Relaxed structures from a DFT study of a single Al adatom at a B step (with a triangular microfacet), with Zn in every second site of its edge, of Al(111)

They can include metastable forms and reference structures, such as a clean host or a free molecule. Learned potentials proposed many of the starting structures, and made any amorphous part.

A clean slab (Al94Zn2), relaxed in r2SCAN+rVV10 with the first 48 atoms held:
96
Lattice="11.284 0 0 0 13.2317 0 0 0 25.3" pbc="T T F"
Al 0 4.811 2
Al 2.821 4.811 2
Al 5.642 4.811 2
Al 8.463 4.811 2
Al 1.411 7.217 2.425
Al 4.231 7.217 2.425
Al 7.053 7.217 2.425
Al 9.874 7.217 2.425
Al 0 9.623 2.851
Al 2.821 9.623 2.851
Al 5.642 9.623 2.851
Al 8.463 9.623 2.851
Al 1.411 12.029 3.276
Al 4.231 12.029 3.276
Al 7.053 12.029 3.276
Al 9.874 12.029 3.276
Al 0 1.203 3.701
Al 2.821 1.203 3.701
Al 5.642 1.203 3.701
Al 8.463 1.203 3.701
Al 1.411 3.609 4.126
Al 4.231 3.609 4.126
Al 7.053 3.609 4.126
Al 9.874 3.609 4.126
Al 0 6.014 4.552
Al 2.821 6.014 4.552
Al 5.642 6.014 4.552
Al 8.463 6.014 4.552
Al 1.411 8.42 4.977
Al 4.231 8.42 4.977
Al 7.053 8.42 4.977
Al 9.874 8.42 4.977
Al 0 10.826 5.402
Al 2.821 10.826 5.402
Al 5.642 10.826 5.402
Al 8.463 10.826 5.402
Al 1.411 0 5.828
Al 4.231 0 5.828
Al 7.053 0 5.828
Al 9.874 0 5.828
Al 0 2.406 6.253
Al 2.821 2.406 6.253
Al 5.642 2.406 6.253
Al 8.463 2.406 6.253
Al 1.411 4.811 6.678
Al 4.231 4.811 6.678
Al 7.053 4.811 6.678
Al 9.874 4.811 6.678
Al 0.005 7.222 7.144
Al 2.816 7.222 7.144
Al 5.647 7.222 7.144
Al 8.458 7.222 7.144
Al 4.231 9.612 7.549
Al 9.874 9.612 7.549
Al 1.411 9.61 7.554
Al 7.053 9.61 7.554
Al 0.002 12.038 7.941
Al 2.82 12.038 7.941
Al 5.644 12.038 7.941
Al 8.462 12.038 7.941
Al 1.411 1.229 8.383
Al 4.231 1.226 8.378
Al 7.053 1.229 8.383
Al 9.874 1.226 8.378
Al 0.002 3.629 8.81
Al 2.819 3.629 8.81
Al 5.644 3.629 8.81
Al 8.461 3.629 8.81
Al 1.411 6.02 9.24
Al 4.231 6.015 9.209
Al 7.053 6.02 9.24
Al 9.874 6.015 9.209
Al 2.826 8.457 9.796
Al 5.637 8.457 9.796
Al 8.468 8.457 9.796
Al 11.279 8.457 9.796
Al 1.411 10.839 10.112
Al 4.231 10.845 10.105
Al 7.053 10.839 10.112
Al 9.874 10.845 10.105
Al 0.002 0.005 10.51
Al 2.819 0.005 10.51
Al 5.644 0.005 10.51
Al 8.461 0.005 10.51
Al 1.411 2.378 10.969
Al 4.231 2.374 10.964
Al 7.053 2.378 10.969
Al 9.874 2.374 10.964
Al 2.822 4.745 11.368
Al 5.641 4.745 11.368
Al 8.464 4.745 11.368
Al 11.283 4.745 11.368
Zn 4.231 7.022 11.686
Zn 9.874 7.022 11.686
Al 1.411 7.074 11.781
Al 7.053 7.074 11.781

A clean slab (Al94Zn2), relaxed in PBEsol with the first 48 atoms held:
96
Lattice="11.3542 0 0 0 13.314 0 0 0 25.4574" pbc="T T F"
Al 0 4.841 2.012
Al 2.839 4.841 2.012
Al 5.677 4.841 2.012
Al 8.516 4.841 2.012
Al 1.419 7.262 2.44
Al 4.258 7.262 2.44
Al 7.096 7.262 2.44
Al 9.935 7.262 2.44
Al 0 9.683 2.868
Al 2.839 9.683 2.868
Al 5.677 9.683 2.868
Al 8.516 9.683 2.868
Al 1.419 12.104 3.296
Al 4.258 12.104 3.296
Al 7.096 12.104 3.296
Al 9.935 12.104 3.296
Al 0 1.21 3.724
Al 2.839 1.21 3.724
Al 5.677 1.21 3.724
Al 8.516 1.21 3.724
Al 1.419 3.631 4.152
Al 4.258 3.631 4.152
Al 7.096 3.631 4.152
Al 9.935 3.631 4.152
Al 0 6.052 4.58
Al 2.839 6.052 4.58
Al 5.677 6.052 4.58
Al 8.516 6.052 4.58
Al 1.419 8.473 5.008
Al 4.258 8.473 5.008
Al 7.096 8.473 5.008
Al 9.935 8.473 5.008
Al 0 10.893 5.436
Al 2.839 10.893 5.436
Al 5.677 10.893 5.436
Al 8.516 10.893 5.436
Al 1.419 0 5.864
Al 4.258 0 5.864
Al 7.096 0 5.864
Al 9.935 0 5.864
Al 0 2.421 6.292
Al 2.839 2.421 6.292
Al 5.677 2.421 6.292
Al 8.516 2.421 6.292
Al 1.419 4.841 6.72
Al 4.258 4.841 6.72
Al 7.096 4.841 6.72
Al 9.935 4.841 6.72
Al 0.005 7.272 7.183
Al 2.834 7.272 7.183
Al 5.682 7.272 7.183
Al 8.511 7.272 7.183
Al 1.419 9.67 7.6
Al 4.258 9.672 7.594
Al 7.096 9.67 7.6
Al 9.935 9.672 7.594
Al 0.002 12.117 7.988
Al 2.837 12.117 7.988
Al 5.679 12.117 7.988
Al 8.514 12.117 7.988
Al 1.419 1.246 8.433
Al 4.258 1.243 8.428
Al 7.096 1.246 8.433
Al 9.935 1.243 8.428
Al 0.002 3.662 8.862
Al 2.837 3.662 8.862
Al 5.679 3.662 8.862
Al 8.514 3.662 8.862
Al 1.419 6.069 9.288
Al 4.258 6.064 9.257
Al 7.096 6.069 9.288
Al 9.935 6.064 9.257
Al 2.845 8.525 9.86
Al 5.67 8.525 9.86
Al 8.522 8.525 9.86
Al 11.347 8.525 9.86
Al 1.419 10.918 10.174
Al 4.258 10.925 10.166
Al 7.096 10.918 10.174
Al 9.935 10.925 10.166
Al 0.002 0.022 10.572
Al 2.837 0.022 10.572
Al 5.679 0.022 10.572
Al 8.514 0.022 10.572
Al 1.419 2.41 11.034
Al 4.258 2.406 11.031
Al 7.096 2.41 11.034
Al 9.935 2.406 11.031
Al 2.841 4.791 11.431
Al 5.675 4.791 11.431
Al 8.518 4.791 11.431
Al 11.352 4.791 11.431
Zn 4.258 7.077 11.741
Zn 9.935 7.077 11.741
Al 1.419 7.132 11.839
Al 7.096 7.132 11.839

A clean slab (Al94Zn2), relaxed in RPBE with the first 48 atoms held:
96
Lattice="11.4993 0 0 0 13.4841 0 0 0 25.7827" pbc="T T F"
Al 0 4.903 2.038
Al 2.875 4.903 2.038
Al 5.75 4.903 2.038
Al 8.625 4.903 2.038
Al 1.437 7.355 2.472
Al 4.312 7.355 2.472
Al 7.187 7.355 2.472
Al 10.062 7.355 2.472
Al 0 9.807 2.905
Al 2.875 9.807 2.905
Al 5.75 9.807 2.905
Al 8.625 9.807 2.905
Al 1.437 12.258 3.338
Al 4.312 12.258 3.338
Al 7.187 12.258 3.338
Al 10.062 12.258 3.338
Al 0 1.226 3.772
Al 2.875 1.226 3.772
Al 5.75 1.226 3.772
Al 8.625 1.226 3.772
Al 1.437 3.677 4.205
Al 4.312 3.677 4.205
Al 7.187 3.677 4.205
Al 10.062 3.677 4.205
Al 0 6.129 4.638
Al 2.875 6.129 4.638
Al 5.75 6.129 4.638
Al 8.625 6.129 4.638
Al 1.437 8.581 5.072
Al 4.312 8.581 5.072
Al 7.187 8.581 5.072
Al 10.062 8.581 5.072
Al 0 11.033 5.505
Al 2.875 11.033 5.505
Al 5.75 11.033 5.505
Al 8.625 11.033 5.505
Al 1.437 0 5.939
Al 4.312 0 5.939
Al 7.187 0 5.939
Al 10.062 0 5.939
Al 0 2.452 6.372
Al 2.875 2.452 6.372
Al 5.75 2.452 6.372
Al 8.625 2.452 6.372
Al 1.437 4.903 6.806
Al 4.312 4.903 6.806
Al 7.187 4.903 6.806
Al 10.062 4.903 6.806
Al 0.004 7.362 7.276
Al 2.871 7.362 7.276
Al 5.754 7.362 7.276
Al 8.62 7.362 7.276
Al 1.437 9.789 7.69
Al 4.312 9.793 7.684
Al 7.187 9.789 7.69
Al 10.062 9.793 7.684
Al 0.002 12.275 8.079
Al 2.873 12.275 8.079
Al 5.751 12.275 8.079
Al 8.623 12.275 8.079
Al 1.437 1.269 8.537
Al 4.312 1.263 8.531
Al 7.187 1.269 8.537
Al 10.062 1.263 8.531
Al 0 3.715 8.972
Al 2.874 3.715 8.972
Al 5.75 3.715 8.972
Al 8.624 3.715 8.972
Al 1.437 6.15 9.414
Al 4.312 6.153 9.393
Al 7.187 6.15 9.414
Al 10.062 6.153 9.393
Al 2.88 8.636 9.989
Al 5.744 8.636 9.989
Al 8.63 8.636 9.989
Al 11.494 8.636 9.989
Al 1.437 11.065 10.284
Al 4.312 11.07 10.277
Al 7.187 11.065 10.284
Al 10.062 11.07 10.277
Al 0.002 0.024 10.699
Al 2.873 0.024 10.699
Al 5.752 0.024 10.699
Al 8.622 0.024 10.699
Al 1.437 2.439 11.172
Al 4.312 2.432 11.169
Al 7.187 2.439 11.172
Al 10.062 2.432 11.169
Al 2.877 4.84 11.576
Al 5.747 4.84 11.576
Al 8.627 4.84 11.576
Al 11.497 4.84 11.576
Al 1.437 7.21 12.007
Zn 4.312 7.187 11.987
Al 7.187 7.21 12.007
Zn 10.062 7.187 11.987
